compound; system; theory; remark; log10(rate/s⁻¹) per free site from the gas at 1 Torr, 200 °C; log10(rate/s⁻¹) per free site from the gas at 1 Torr, 300 °C; log10(rate/s⁻¹) per free site from the gas at 1 Torr, 400 °C; log10 of the surface reaction rate constant in s⁻¹, starting from the adsorbed state, at 100 °C; log10 of the surface reaction rate constant in s⁻¹, starting from the adsorbed state, at 200 °C; log10 of the surface reaction rate constant in s⁻¹, starting from the adsorbed state, at 300 °C
α-cristobalite SiO2(101) surface with a single-silanol density of 4.9 nm⁻²; "reaction O-MoCl4* + H2O2 → O-MoCl3(OOH)* + HCl (co-reactant's ligand exchange; following O-H* + MoCl5 → O-MoCl4* + HCl; the grafted Mo is bonded to one O of the surface), 1.63 nm² surface cell"; transition-state theory on rev-vdW-DF2//r²SCAN+rVV10; "r2SCAN+rVV10 missed its lab check on barriers; a lower path may exist; the products lie above the transition state; the saddle may be that of another motion"; 4.1; 3.7; 3.4; 4.7; 6.6; 7.9